First-principles data

Task: estimate the r²SCAN, Reuss's bound at 300 K result for orthorhombic copper germanium selenide.
Answer: r2SCAN Reuss-averaged bulk modulus at 300 K 64.4 GPa

Task: estimate the r²SCAN+rVV10 result for ordered Bi₂Te₂.₅S₀.₅ [C2/m].
Answer: bulk elastic modulus 30 GPa